DFT results

Crystal; Symmetry; Method; Energy separation between the two highest valence bands [eV]
F13 Hf2 Na5; C2/m, No. 12; r2SCAN; 0.00
C18H13N3; P-1, No. 2; r²SCAN+rVV10; 0.00
Al1 F4 K1; P4/mmm, No. 123; r2SCAN; 0.00
Li4Sm3YSe8; R-3m; r2SCAN; 0.09
Cd1 Sb2; P4_32_12, No. 96; r²SCAN+rVV10; 0.00
Ba1 O10 Si3 Y2; P2_1/m, No. 11; r2SCAN; 0.00
C6H4BrCu2N5; Cc, No. 9; r²SCAN+rVV10; 0.00
As2 O6 Pa1 Rb1; R-3, No. 148; r2SCAN; 0.14
La1 O4 P1; Cmcm, No. 63; r2SCAN; 0.00
Bi3 P1 Sr6; P2_1/c, No. 14; r²SCAN+rVV10; 0.00
C8H5BrO4; P-1; r²SCAN+rVV10; 0.00
C11H9N5OS; P-1, No. 2; r²SCAN+rVV10; 0.00
Br6 In1 Na1 Sr2; R3, No. 146; r²SCAN+rVV10; 1.40
Ba1 O2 Pb2 S1; P2_1/m, No. 11; r²SCAN+rVV10; 0.26
Ac1 Te2 Tl1; R-3m, No. 166; r²SCAN+rVV10; 0.78
Ba3 Ca1 Cl2 P2; Cm, No. 8; r²SCAN+rVV10; 0.02
K3NdTb2S6; C2/m; r²SCAN+rVV10; 0.00
C10H14AgNO6S; P2_1, No. 4; r²SCAN+rVV10; 0.00
La1 Te6 Tl3 Tm2; C2/m, No. 12; r²SCAN+rVV10; 0.88
RbCuMgS2; Cmme; r²SCAN+rVV10; 0.25
BaGaIO6; P312; r2SCAN; 0.00
RbAuH2F8; C2/m; r²SCAN+rVV10; 0.14
Au1 F4 Pb1; P-1, No. 2; r²SCAN+rVV10; 0.17
Au1 Ba1 F1 S1; Cmme, No. 67; r2SCAN; 0.53